First-principles data

HSEsol predicts that BiLaMg2O6 (space group R3, #146) has a calculated band gap of 3.1 eV. r2SCAN meta-GGA predicts that YLuSb (space group P4/nmm) has a calculated band gap of 0.0 eV. M08-HX predicts that Cd3Mg3S4Se2 (space group P3m1, #156) (biaxial ε_∥ = +3%, (0001) plane) has a calculated band gap of 4.6 eV. HSE12s gives ZrS (space group P4/nmm) (+2% uniaxial strain along [100]) a calculated band gap of 0.0 eV. Experiment gives unstrained ZrS (NaCl type, Fm-3m) a band gap of 0 eV (a metal, no gap).